Simulation summary

CsCaICl₂ [P4/mmm] was studied in r²SCAN+rVV10, where its Cs 5p orbital occupancy per atom equals 6.0, its barycentre of the filled part of the Cs 5p band referenced to the valence band edge Ev equals -6.65 eV, its I 5p orbital occupancy per atom equals 5.7, its barycentre of the filled part of the I 5p band referenced to the valence band edge Ev equals -0.72 eV, its Cl 3p orbital occupancy per atom equals 5.8 and its barycentre of the filled part of the Cl 3p band referenced to the valence band edge Ev equals -1.48 eV.
Within r²SCAN+rVV10, Ba4Ir2CuZn [P-6m2] is found to have a Zn 3d orbital occupancy per atom of 10 and an occupied Zn 3d band center relative to the Fermi level of -7.37 eV.
Within r2SCAN, CsKC₄N₆ [C2/c] is found to have a N 2p orbital occupancy per atom of 3.8 and a barycentre of the filled part of the N 2p band referenced to the valence band edge Ev of -3.02 eV.
Within r2SCAN, NaPdHg [Imma] is found to have a Pd 4d orbital occupancy per atom of 9.6, an occupied Pd 4d band center relative to the Fermi level of -2.39 eV, a Hg 5d orbital occupancy per atom of 9.9 and an occupied Hg 5d band center relative to the Fermi level of -7.67 eV.
Ba2Cu4GaGe3 [P-4m2] was studied in r2SCAN, where its Ba 5p orbital occupancy per atom equals 6.0, its occupied Ba 5p band center relative to the Fermi level equals -13.06 eV, its Cu 3d orbital occupancy per atom equals 9.7, its occupied Cu 3d band center relative to the Fermi level equals -3.11 eV, its Ga 4s orbital occupancy per atom equals 1.5 and its occupied Ga 4s band center relative to the Fermi level equals -5.90 eV.
Gd₂Pd₂Cd [P4/mbm] was studied in r2SCAN, where its Cd 4d orbital occupancy per atom equals 9.9 and its occupied Cd 4d band center relative to the Fermi level equals -8.87 eV.
ScHfRhIr [F-43m] was studied in r2SCAN, where its Sc 3d orbital occupancy per atom equals 1.8, its occupied Sc 3d band center relative to the Fermi level equals -3.20 eV, its Hf 5d orbital occupancy per atom equals 2.9, its occupied Hf 5d band center relative to the Fermi level equals -3.46 eV, its Rh 4d orbital occupancy per atom equals 8.4 and its occupied Rh 4d band center relative to the Fermi level equals -3.17 eV.
BaMg₆Tl₂ [P4/mmm] was studied in r2SCAN, where its Ba 5p orbital occupancy per atom equals 6.0, its occupied Ba 5p band center relative to the Fermi level equals -13.99 eV, its Tl 6s orbital occupancy per atom equals 1.7, its occupied Tl 6s band center relative to the Fermi level equals -6.68 eV, its Tl 6p orbital occupancy per atom equals 3.3 and its occupied Tl 6p band center relative to the Fermi level equals -1.67 eV.
Within r2SCAN, Ti₃Ir₂Ga₃ [P6̄2m] is found to have a Ga 4p orbital occupancy per atom of 2.3 and an occupied Ga 4p band center relative to the Fermi level of -3.40 eV.
TaMo₆ [I4/mmm] was studied in r2SCAN, where its Ta 5d orbital occupancy per atom equals 3.9, its occupied Ta 5d band center relative to the Fermi level equals -2.56 eV, its Mo 4d orbital occupancy per atom equals 5.2 and its occupied Mo 4d band center relative to the Fermi level equals -2.81 eV.
Within r2SCAN, LaNiRu₂Ga₄ [R3̄m] is found to have a La 5d orbital occupancy per atom of 2.1, an occupied La 5d band center relative to the Fermi level of -1.86 eV, a La 4f orbital occupancy per atom of 0.1, an occupied La 4f band center relative to the Fermi level of -1.39 eV, a Ni 3d orbital occupancy per atom of 8.9 and an occupied Ni 3d band center relative to the Fermi level of -1.97 eV.
LiCe₂N₃ [Immm] was studied in r2SCAN, where its Ce 5d orbital occupancy per atom equals 1.8, its barycentre of the filled part of the Ce 5d band referenced to the valence band edge Ev equals -2.26 eV, its Ce 4f orbital occupancy per atom equals 0.9, its barycentre of the filled part of the Ce 4f band referenced to the valence band edge Ev equals -1.10 eV, its N 2p orbital occupancy per atom equals 3.9 and its barycentre of the filled part of the N 2p band referenced to the valence band edge Ev equals -1.66 eV.
BaRh(BO₃)₂ [R3̄] was studied in r2SCAN, where its O 2p orbital occupancy per atom equals 5.0 and its barycentre of the filled part of the O 2p band referenced to the valence band edge Ev equals -3.81 eV.
Within r²SCAN+rVV10, GaSeBr [Pmn2₁] is found to have a Ga 4s orbital occupancy per atom of 1.0, a barycentre of the filled part of the Ga 4s band referenced to the valence band edge Ev of -6.92 eV, a Ga 4p orbital occupancy per atom of 1.7, a Se 4p orbital occupancy per atom of 4.3, a barycentre of the filled part of the Se 4p band referenced to the valence band edge Ev of -2.48 eV and a Br 4p orbital occupancy per atom of 5.3.
MgAlCrO₄ spinel [Imma] was studied in r²SCAN+U, where its Al 3p orbital occupancy per atom equals 0.6, its barycentre of the filled part of the Al 3p band referenced to the valence band edge Ev equals -4.66 eV, its Cr 3d orbital occupancy per atom equals 4.1, its barycentre of the filled part of the Cr 3d band referenced to the valence band edge Ev equals -1.97 eV, its O 2p orbital occupancy per atom equals 5.2 and its barycentre of the filled part of the O 2p band referenced to the valence band edge Ev equals -3.42 eV.
YScCuGa [F4̄3m] was studied in r2SCAN, where its Ga 4s orbital occupancy per atom equals 1.2, its occupied Ga 4s band center relative to the Fermi level equals -6.53 eV, its Ga 4p orbital occupancy per atom equals 2.8 and its occupied Ga 4p band center relative to the Fermi level equals -2.02 eV.
ZrSnS₄ [C2/m] was studied in r²SCAN+rVV10, where its Zr 4d orbital occupancy per atom equals 2.5, its Sn 5s orbital occupancy per atom equals 1.2, its barycentre of the filled part of the Sn 5s band referenced to the valence band edge Ev equals -8.05 eV, its Sn 5p orbital occupancy per atom equals 2.0, its S 3p orbital occupancy per atom equals 4.6 and its barycentre of the filled part of the S 3p band referenced to the valence band edge Ev equals -2.20 eV.
Within r2SCAN, Ir₃Zn₂Si [Cmmm] is found to have an Ir 5d orbital occupancy per atom of 8.3, an occupied Ir 5d band center relative to the Fermi level of -3.29 eV, a Zn 3d orbital occupancy per atom of 10, an occupied Zn 3d band center relative to the Fermi level of -7.42 eV, a Si 3p orbital occupancy per atom of 2.9 and an occupied Si 3p band center relative to the Fermi level of -5.72 eV.
Rb5AgPoO2 [P4/mmm] was studied in r²SCAN+rVV10, where its Rb 4p orbital occupancy per atom equals 6.0, its barycentre of the filled part of the Rb 4p band referenced to the valence band edge Ev equals -11.23 eV, its Ag 4d orbital occupancy per atom equals 9.6, its barycentre of the filled part of the Ag 4d band referenced to the valence band edge Ev equals -3.68 eV, its Po 6p orbital occupancy per atom equals 5.3 and its barycentre of the filled part of the Po 6p band referenced to the valence band edge Ev equals -0.93 eV.
Within r2SCAN, CaAg2Ga3 [C2/m] is found to have an Ag 4d orbital occupancy per atom of 9.8, an occupied Ag 4d band center relative to the Fermi level of -5.26 eV, a Ga 4s orbital occupancy per atom of 1.3, an occupied Ga 4s band center relative to the Fermi level of -6.15 eV, a Ga 4p orbital occupancy per atom of 2.4 and an occupied Ga 4p band center relative to the Fermi level of -3.28 eV.
Within r²SCAN+U, MnNbO₄ [C2/m] is found to have a Mn 3d orbital occupancy per atom of 4.9, a barycentre of the filled part of the Mn 3d band referenced to the valence band edge Ev of -3.84 eV, a Nb 4d orbital occupancy per atom of 2.5, a barycentre of the filled part of the Nb 4d band referenced to the valence band edge Ev of -4.64 eV, an O 2p orbital occupancy per atom of 4.9 and a barycentre of the filled part of the O 2p band referenced to the valence band edge Ev of -3.56 eV.
Cu₂AgAu₂Ga₂ [C2/m] was studied in r2SCAN, where its Cu 3d orbital occupancy per atom equals 9.7, its occupied Cu 3d band center relative to the Fermi level equals -3.31 eV, its Ag 4d orbital occupancy per atom equals 9.8, its occupied Ag 4d band center relative to the Fermi level equals -5.12 eV, its Au 5d orbital occupancy per atom equals 9.7 and its occupied Au 5d band center relative to the Fermi level equals -5.05 eV.
CaY3Rh4 [P4/mmm] was studied in r2SCAN, where its Y 4d orbital occupancy per atom equals 2.0, its occupied Y 4d band center relative to the Fermi level equals -2.36 eV, its Rh 4d orbital occupancy per atom equals 8.5 and its occupied Rh 4d band center relative to the Fermi level equals -2.20 eV.
Within r2SCAN, La₃Mg₇In₂ [R3̄m] is found to have a La 5d orbital occupancy per atom of 2.6, an occupied La 5d band center relative to the Fermi level of -1.15 eV, a La 4f orbital occupancy per atom of 0.1, an occupied La 4f band center relative to the Fermi level of -0.78 eV, an In 5s orbital occupancy per atom of 1.5 and an occupied In 5s band center relative to the Fermi level of -5.44 eV.
GdPtSn [P6̄2m] was studied in r2SCAN, where its Sn 5s orbital occupancy per atom equals 1.3, its occupied Sn 5s band center relative to the Fermi level equals -8.04 eV, its Sn 5p orbital occupancy per atom equals 2.8 and its occupied Sn 5p band center relative to the Fermi level equals -3.25 eV.
Within r2SCAN, TiTcBe4 [F-43m] is found to have a Ti 3d orbital occupancy per atom of 2.7, an occupied Ti 3d band center relative to the Fermi level of -1.37 eV, a Tc 4d orbital occupancy per atom of 6.0 and an occupied Tc 4d band center relative to the Fermi level of -1.74 eV.
Within r²SCAN+rVV10, C₁₁H₉Cl₂N₃O₅ [P1̄] is found to have a N 2p orbital occupancy per atom of 2.4, a barycentre of the filled part of the N 2p band referenced to the valence band edge Ev of -6.95 eV, a Cl 3p orbital occupancy per atom of 5.1 and a barycentre of the filled part of the Cl 3p band referenced to the valence band edge Ev of -3.28 eV.
Within r²SCAN+rVV10, C11H9ClN4OS2 [P-1] is found to have a C 2p orbital occupancy per atom of 2.7, a barycentre of the filled part of the C 2p band referenced to the valence band edge Ev of -5.25 eV, a H 1s orbital occupancy per atom of 0.7, a barycentre of the filled part of the H 1s band referenced to the valence band edge Ev of -6.35 eV, an O 2p orbital occupancy per atom of 4.6 and a barycentre of the filled part of the O 2p band referenced to the valence band edge Ev of -3.78 eV.
Within r²SCAN+rVV10, Y₃NTe₃ [P2₁/c] is found to have an Y 4d orbital occupancy per atom of 1.7, a barycentre of the filled part of the Y 4d band referenced to the valence band edge Ev of -2.69 eV, a N 2p orbital occupancy per atom of 4.1, a barycentre of the filled part of the N 2p band referenced to the valence band edge Ev of -2.62 eV, a Te 5s orbital occupancy per atom of 1.7 and a barycentre of the filled part of the Te 5s band referenced to the valence band edge Ev of -10.59 eV.
Ba₂Ag₆InAl [C2/m] was studied in r2SCAN, where its Ba 5p orbital occupancy per atom equals 6.0, its occupied Ba 5p band center relative to the Fermi level equals -14.23 eV, its Ag 4d orbital occupancy per atom equals 9.8, its occupied Ag 4d band center relative to the Fermi level equals -5.01 eV, its In 5s orbital occupancy per atom equals 1.5 and its occupied In 5s band center relative to the Fermi level equals -5.76 eV.
Within r2SCAN, Sr₂Zn₃Si [Fmmm] is found to have a Zn 3d orbital occupancy per atom of 10, an occupied Zn 3d band center relative to the Fermi level of -7.38 eV, a Si 3p orbital occupancy per atom of 4.2 and an occupied Si 3p band center relative to the Fermi level of -2.00 eV.
Within r²SCAN+rVV10, RbHg₂BSe₄ [I222] is found to have a Rb 4p orbital occupancy per atom of 6.0, a barycentre of the filled part of the Rb 4p band referenced to the valence band edge Ev of -10.24 eV, a Hg 5d orbital occupancy per atom of 9.9, a barycentre of the filled part of the Hg 5d band referenced to the valence band edge Ev of -6.72 eV, a B 2p orbital occupancy per atom of 2.3 and a Se 4p orbital occupancy per atom of 4.6.